a-HfO2 with a surface OH coverage of 6.7 per nm², GaCl3 adsorbed on a full inhibitor layer of aniline (bound by aniline + OH* → C6H6N* + H2O; 4.2 per nm²), lateral cell area: 1.19 nm²
functional: transition-state theory on HSE06-D3(BJ)//r2SCAN+rVV10
remark: not checked against measurements; one patch of a glass that a learned potential made; with estimated vibrations
Arrhenius activation energy of molecular desorption at 250 °C: 1.08 eV
log10 k_des (k_des in s⁻¹) for desorption of the intact molecule at 150 °C: 5.3
log10 k_des (k_des in s⁻¹) for desorption of the intact molecule at 250 °C: 7.8
log10 k_des (k_des in s⁻¹) for desorption of the intact molecule at 350 °C: 9.4

TiN(100) (clean surface), MoO2Cl2 adsorbed on a full inhibitor layer of 1,3-diisopropylimidazol-2-ylidene (bound by IiPr → C9H15N2* + ½ H2; 1.7 per nm²), less one molecule per cell,, lateral cell area: 1.78 nm²
functional: transition-state theory on r2SCAN+rVV10
remark: not checked against measurements; its electronic state is in doubt; with estimated vibrations
Arrhenius activation energy of molecular desorption at 400 °C: 5.07 eV
log10 of the prefactor of molecular desorption in s⁻¹ at 400 °C: 19.1
log10 k_des (k_des in s⁻¹) for desorption of the intact molecule at 250 °C: -29.7
log10 k_des (k_des in s⁻¹) for desorption of the intact molecule at 400 °C: -18.8
log10 k_des (k_des in s⁻¹) for desorption of the intact molecule at 550 °C: -11.9

clean Ru(0001), dicobalt hexacarbonyl tert-butylacetylene adsorbed on a full inhibitor layer of aniline (bound by aniline → C6H6N* + ½ H2; 1.9 per nm²), less one molecule per cell,, lateral cell area: 1.57 nm²
functional: transition-state theory on r2SCAN+rVV10
remark: not checked against measurements; with estimated vibrations
Arrhenius activation energy of molecular desorption at 250 °C: 7.75 eV
log10 of the prefactor of molecular desorption in s⁻¹ at 250 °C: 22.6
log10 k_des (k_des in s⁻¹) for desorption of the intact molecule at 150 °C: -69.7
log10 k_des (k_des in s⁻¹) for desorption of the intact molecule at 250 °C: -52.0
log10 k_des (k_des in s⁻¹) for desorption of the intact molecule at 350 °C: -40.0

bare Mo(110), MoO2Cl2 adsorbed on a full inhibitor layer of pinacolborane (bound by HBpin → BC6H12O2* + ½ H2; 2.6 per nm²), less one molecule per cell,, 1.54 nm² cell
functional: transition-state theory on r2SCAN+rVV10
remark: not checked against measurements; with estimated vibrations
Arrhenius activation energy of molecular desorption at 400 °C: 5.57 eV
log10 of the prefactor of molecular desorption in s⁻¹ at 400 °C: 18.2
log10 k_des (k_des in s⁻¹) for desorption of the intact molecule at 250 °C: -35.5
log10 k_des (k_des in s⁻¹) for desorption of the intact molecule at 400 °C: -23.5
log10 k_des (k_des in s⁻¹) for desorption of the intact molecule at 550 °C: -15.9

wurtzite CoO(0001) with 5.7 bridging OH per nm² (a model of cobalt's native oxide), carrying the product of Mo(CO)6 → Mo(CO)5* + CO, H2 adsorbed, 1.40 nm² cell
functional: transition-state theory on r2SCAN+rVV10
remark: not checked against measurements
Arrhenius activation energy of molecular desorption at 250 °C: 0.04 eV
log10 of the prefactor of molecular desorption in s⁻¹ at 250 °C: 13.1
log10 k_des (k_des in s⁻¹) for desorption of the intact molecule at 150 °C: 12.7
log10 k_des (k_des in s⁻¹) for desorption of the intact molecule at 250 °C: 12.8
log10 k_des (k_des in s⁻¹) for desorption of the intact molecule at 350 °C: 12.8
log10 k_des (k_des in s⁻¹) for desorption of the intact molecule at 450 °C: 12.8

a-SiO2 with a surface OH coverage of 4.1 per nm², tricarbonyl(trimethylenemethane)ruthenium adsorbed on a full inhibitor layer of phenol (bound by phenol + OH* → C6H5O* + H2O; 4.1 per nm²), less one molecule per cell,, lateral cell area: 1.45 nm²
functional: transition-state theory on HSE06-D3(BJ)//r2SCAN+rVV10
remark: not checked against measurements; one patch of a glass that a learned potential made; the slab has a lower form; with estimated vibrations
Arrhenius activation energy of molecular desorption at 250 °C: 0.56 eV
log10 k_des (k_des in s⁻¹) for desorption of the intact molecule at 150 °C: 10.9
log10 k_des (k_des in s⁻¹) for desorption of the intact molecule at 250 °C: 12.2
log10 k_des (k_des in s⁻¹) for desorption of the intact molecule at 350 °C: 13.0

bare cubic TaN(100), distorted, MoO2Cl2 adsorbed on a full inhibitor layer of acetic acid (bound by AcOH → C2H3O2* + ½ H2; 5.2 per nm²), less one molecule per cell,, 1.54 nm² cell
functional: transition-state theory on rev-vdW-DF2//r2SCAN+rVV10
remark: not checked against measurements; its electronic state is in doubt; the ideal slab's distortion is peculiar to this cell; with estimated vibrations
Arrhenius activation energy of molecular desorption at 400 °C: 3.51 eV
log10 k_des (k_des in s⁻¹) for desorption of the intact molecule at 250 °C: -14.1
log10 k_des (k_des in s⁻¹) for desorption of the intact molecule at 400 °C: -6.5
log10 k_des (k_des in s⁻¹) for desorption of the intact molecule at 550 °C: -1.7

clean W(110), triisobutylaluminium adsorbed on a full inhibitor layer of aniline (bound by aniline → C6H6N* + ½ H2; 2.7 per nm²), lateral cell area: 1.48 nm²
functional: transition-state theory on optB88-vdW//r2SCAN+rVV10
remark: not checked against measurements; with estimated vibrations
Arrhenius activation energy of molecular desorption at 250 °C: 1.63 eV
log10 k_des (k_des in s⁻¹) for desorption of the intact molecule at 150 °C: 1.2
log10 k_des (k_des in s⁻¹) for desorption of the intact molecule at 250 °C: 5.0
log10 k_des (k_des in s⁻¹) for desorption of the intact molecule at 350 °C: 7.5

F-terminated amorphous Al2O3 (7.2 F nm⁻²), tetrakis(dimethylamido)hafnium adsorbed on a full inhibitor layer of aniline (bound by aniline → aniline*; 0.9 per nm²), lateral cell area: 1.11 nm²
functional: transition-state theory on optB88-vdW//r2SCAN+rVV10
remark: not checked against measurements; one patch of a glass that a learned potential made; the slab has a lower form; with estimated vibrations
Arrhenius activation energy of molecular desorption at 250 °C: 1.69 eV
log10 k_des (k_des in s⁻¹) for desorption of the intact molecule at 150 °C: 1.6
log10 k_des (k_des in s⁻¹) for desorption of the intact molecule at 250 °C: 5.4
log10 k_des (k_des in s⁻¹) for desorption of the intact molecule at 350 °C: 8.0

amorphous TiO2 substrate (OH coverage 4.1 nm⁻²) on which Mo(C6H6)2 has reacted to give surface-bound Mo(C6H6) and free C6H6, H2 adsorbed, lateral cell area: 1.46 nm²
functional: transition-state theory on rev-vdW-DF2//r2SCAN+rVV10
remark: not checked against measurements; one patch of a glass that a learned potential made; the precursor's own reaction is doubtful
Arrhenius activation energy of molecular desorption at 250 °C: 0.51 eV
log10 k_des (k_des in s⁻¹) for desorption of the intact molecule at 150 °C: 9.4
log10 k_des (k_des in s⁻¹) for desorption of the intact molecule at 250 °C: 10.6
log10 k_des (k_des in s⁻¹) for desorption of the intact molecule at 350 °C: 11.4
log10 k_des (k_des in s⁻¹) for desorption of the intact molecule at 450 °C: 11.9

amorphous WO3 with 4.1 OH per nm² (a model of tungsten's native oxide), carrying the product of O-H* + Ru(dmbd)(CO)3 → O-Ru(CO)3(dmbd·H)*, H2 adsorbed, lateral cell area: 1.46 nm²
functional: transition-state theory on r2SCAN+rVV10
remark: not checked against measurements; one patch of a glass that a learned potential made
Arrhenius activation energy of molecular desorption at 250 °C: 0.01 eV
log10 of the prefactor of molecular desorption in s⁻¹ at 250 °C: 13.1
log10 k_des (k_des in s⁻¹) for desorption of the intact molecule at 250 °C: 13.0
log10 k_des (k_des in s⁻¹) for desorption of the intact molecule at 350 °C: 13.0
log10 k_des (k_des in s⁻¹) for desorption of the intact molecule at 450 °C: 13.0

Si(110) slab with one H adsorbed on each Si atom of the top layer, RuO4 adsorbed, lateral cell area: 1.25 nm²
functional: transition-state theory on r2SCAN+rVV10
remark: not checked against measurements; a lower, reacted state exists; an electron probably moves on adsorption
Arrhenius activation energy of molecular desorption at 250 °C: 0.24 eV
log10 of the prefactor of molecular desorption in s⁻¹ at 250 °C: 14.9
log10 k_des (k_des in s⁻¹) for desorption of the intact molecule at 150 °C: 12.0
log10 k_des (k_des in s⁻¹) for desorption of the intact molecule at 250 °C: 12.5
log10 k_des (k_des in s⁻¹) for desorption of the intact molecule at 350 °C: 12.9
log10 k_des (k_des in s⁻¹) for desorption of the intact molecule at 450 °C: 13.1